Calculated properties

Within HSE06+D3(BJ), TaZrHfSe₆ [R3] (remark: doubtful: it includes the strain energy of another functional's geometry) is found to have an enthalpy of formation of -1.28 eV/atom. Within HISS, TiS [P-6m2] is found to have a near-Fermi-level density of states (DOS, window half-width ≈ 0.4 eV) of 0.113 states/eV per atom. Within hybrid DFT (HSE06), Sc₅SiTe₅ [P1̄] is found to have a near-Fermi-level density of states (DOS, window half-width ≈ 0.4 eV) of 0.251 states/eV per atom. Within hybrid DFT (HSE06), a neutral Al antisite on the Ir site in AlRhIrMg [F4̄3m] (pure-element reservoirs, 32-atom supercell) (remark: doubtful: it includes the strain energy of another functional's geometry) is found to have a formation energy of 0.97 eV. The neutral H interstitial in Ga₇Au₂Ca₃ [C2/m] (pure-element reservoirs, 36-atom supercell) was studied in DFT (PBEsol), where its formation energy equals 0.26 eV. Within DFT (PBEsol), YAsO4 [P6222] (remark: doubtful) is found to have a hole effective mass (harmonic mean over directions) of 3.601 m0. Within hybrid DFT (HSE06), Pb replacing In in InTi₄N [P2₁/m] (1/4 substitution) is found to have a substitution energy of 0.55 eV. Within hybrid DFT (HSE06), the (1 0 1) facet of Sn₂Ni₄Ca [I4/mcm] (5.4 Å slab) is found to have an electron work function of 3.79 eV. A neutral Cd antisite on the Mg site (site 1 of 3) in Zn₃CdMg₃O₇ [Cm] (pure-element reservoirs, 28-atom supercell) was studied in hybrid DFT (HSE06) (remark: doubtful: it includes the strain energy of another functional's geometry), where its formation energy equals 3.60 eV. The neutral Co vacancy in a sheet of PtCoSe₄ (pure-element reservoirs, 36-atom supercell) was studied in DFT (PBEsol), where its formation energy equals 1.87 eV. Ti8ZnSb2 [C2/m] was studied in DFT (r2SCAN), where its near-Fermi-level density of states (DOS, window half-width ≈ 0.4 eV) equals 1.039 states/eV per atom. The (1 0 0) facet of Ni₃Co₄ [Immm] (6.1 Å slab) was studied in DFT (r2SCAN), where its calculated band gap equals 0.00 eV. The (1 0 0) facet of zinc metasilicate [Pnma] (9.8 Å slab) was studied in rigid-ion Morse (force field), where its surface energy γ equals 1.60 J m-2. Within TASK, Ti replacing vanadium (site 2 of 2) in MoV₂HfO₁₀ [Pmn2₁] (1/4 substitution) (remark: doubtful) is found to have a net spin magnetic moment per cell of 1 μB. Within DFT (PBEsol), Bi replacing Pd in In₇Pd₃ [Im3̄m] (1/12 substitution) (remark: doubtful) is found to have a substitution energy of 2.69 eV. Within DFT (PBEsol), Nb₄Li₄SO₇ [Cm] is found to have an enthalpy of formation of -2.32 eV/atom. V₂MgCa₂O₈ [R3̄m] was studied in revTPSS, where its absorption edge at α = 10 μm⁻¹ equals 3.956 eV, its optical reflectance for 589 nm light equals 14.55 %, its refractive index n (λ = 589 nm) equals 2.234, its optical extinction coefficient at a wavelength of 589 nm equals 0.000, its refractive index n (λ = 193 nm) equals 2.152 and its optical extinction coefficient at a wavelength of 193 nm equals 0.979. Within DFT (PBEsol), Zr₄SiC₂ [Cmcm] is found to have a bulk modulus K of 172 GPa. Within r²SCAN+rVV10+SOC, S replacing Sb (site 3 of 3) in Ga₇AsSb₆ [Imm2] (1/12 substitution) (remark: doubtful: it includes the strain energy of another functional's geometry) is found to have a substitution energy of -0.08 eV. Within MACE-MPA-0 (machine-learned potential), Cu₆Ni₄ZrHf [Immm] is found to have a Voigt–Reuss–Hill shear modulus of 66.02 GPa, a Young's modulus E in the Hill approximation of 173.6 GPa, a max. Γ phonon freq. (computed cell) of 342.2 cm^-1, an alloy formation enthalpy from the P6/mmm parent compounds ZrNi₂Cu₃ and HfNi₂Cu₃ of 0.107 meV/atom, a Poisson's ratio ν_H in the Hill approximation of 0.315 and a speed of sound (longitudinal, polycrystalline) of 5.166 km/s. Within r²SCAN+rVV10, F replacing O (site 2 of 3) in Sn₅O₆ [P2₁/c] (1/24 substitution) is found to have a calculated largest gap near E_F of 0.890 eV and a calculated HOMO-LUMO gap of 0.123 eV. Within DFT (r2SCAN), the (0 1 0) facet of Ga₂Co [Fddd] (4.3 Å slab) is found to have an electron work function of 4.59 eV. Pt₂MoSi₃ [Pmc2₁] was studied in PBEsol+DMFT, where its max. long-lived d moment (PM state) equals 0.072 μB and its largest equal-time local magnetic moment of any d shell equals 1.679 μB. Within DFT (LDA), the neutral Si vacancy (site 1 of 2) in TiSi₃C₄ [Amm2] (supercell of 64 atoms) is found to have a net spin magnetic moment per cell of 0.011 μB and a largest local magnetic moment (spin contribution) of 0.148 μB. Within hybrid DFT (HSE06), the (0 0 1) facet of MoSc₂O₆ [P4₂/mnm] (13.9 Å slab) is found to have a mean NN distance of 1.923 angstrom, a slab thickness between the outermost nuclei of 12.10 angstrom and a shortest interatomic contact of 1.831 angstrom. The (100) surface of LaZnNiGe2 [I-4m2] (8.3 Å film) was studied in vdW-DF2 (remark: doubtful: it includes the strain energy of another functional's geometry), where its surface energy γ equals 0.75 J m-2. TaZr₃C₂ [P3̄m1] was studied in DFT (r2SCAN), where its alloy formation enthalpy from the P3̄m1 parent compounds Ta₂C and Zr₂C equals 36.55 meV/atom. The neutral H vacancy (site 1 of 4) in AgC₂N₂H₄S [P1̄] (supercell of 60 atoms) was studied in hybrid DFT (HSE06), where its calculated largest gap near E_F equals 2.624 eV, its calculated HOMO-LUMO gap equals 1.667 eV, its net spin magnetic moment per cell equals 1 μB and its largest local magnetic moment (spin contribution) equals 0.267 μB. Within DFT (PBEsol), a neutral Sr-on-In antisite (site 1 of 5) in SrIrIn6 [Pmma] (32-atom cell) is found to have a near-Fermi-level density of states (DOS, window half-width ≈ 0.4 eV) of 0.345 states/eV per atom. Cu substituting for Pd in Pt5Pd3 [R-3m] (1 in 12) was studied in hybrid DFT (HSE06), where its near-Fermi-level density of states (DOS, window half-width ≈ 0.4 eV) equals 1.122 states/eV per atom. A neutral Ca antisite on the Ba site in Au₂CaBaAs₂ [P3̄m1] (pure-element reservoirs, 24-atom supercell) was studied in rev-vdW-DF2 (remark: doubtful: it includes the strain energy of another functional's geometry), where its formation energy equals 0.60 eV. Within DFT (LDA), the (10-10) surface of MgCdZnSe3 [P63mc] (7.2 Å film) is found to have an electron affinity (EA) of 4.23 eV.